Simulation summary

TASK gives Mg3In2Se6 in R3 a calculated difference between the minimum direct gap and the fundamental gap with the TASK functional of 0.00 eV.
r2SCAN (on a learned potential's structures, which DFT didn't relax again where its forces were small, with any size correction from that potential's own relaxations) gives TiBiO₃Br in C2/m, no. 12 (ion: Cu, by: interstitial, directions: 1) an interstitial Cu migration barrier along the lowest-energy path of 0.324 eV.
a fit to the RPA's screening (on r2SCAN's bands) predicts that AlZnSbTe in R3m, no. 160 has an inverse screening radius of 1.14 Å⁻¹.
r2SCAN gives GaPd in P2₁3, no. 198 a rigidity modulus of 57 GPa and a Young's modulus of elasticity of 150 GPa.
r2SCAN+rVV10 predicts that AcAlO3 in Pm-3m has a splitting between the lowest and next conduction bands at the conduction band minimum of 0.00 eV, a minimum splitting between the top two valence bands near the VBM of 0.00 eV, a minimum eigenvalue of the hole effective-mass tensor of 1.45 m0, a largest principal effective mass of holes of 1.45 m0, a magnitude of the exchange splitting of the valence band edge of 0.00 eV and a VB1–VB2 splitting at the VBM of 0.00 eV.
band alignment in G0W0 (on r2SCAN's bands) gives BeZn₃Se₄(110) in P4̄3m, no. 215 an IP (G0W0) of 6.97 eV, a CBM energy above the H⁺/H₂ redox level at pH 7 (G₀W₀) of 0.48 eV, a G0W0 driving force for oxygen evolution at pH 7 of 1.72 eV and a limiting driving force for water splitting at pH 7 on the most stable surface (G0W0) of 0.48 eV.
r2SCAN predicts that AlCu₂Se₃(133̄) in Cc, no. 9 has a γ_surf of 0.50 J m-2.
an optimally tuned hybrid (PBE-based, with a spin-orbit correction) gives In₂Cd₂O₅ in R3m, no. 160 a calculated Eg^dir − Eg (optimally tuned hybrid) of 0.00 eV.
the study of doping limits (r2SCAN, against HSE06's band edges) predicts that garnet-type In₂Ca₃Ge₃O₁₂ has an n-type doping limit (E_CBM − EF) of -0.15 eV, a p-type pinning energy relative to the VBM of 1.30 eV and a lesser of the p-type doping limit above EV and the n-type doping limit below EC of -0.15 eV.
r2SCAN gives Zn₂Gd in Imma, no. 74 a formation enthalpy of -0.41 eV atom⁻¹.
B3LYP gives W₈PbBa₇O₃₂ in I4̄, no. 82 an average volume per atom of 17.3 Å^3/atom.
r2SCAN+rVV10 gives the (010) surface of NaCdBi in Pnma a γ_surf of 0.48 J m-2.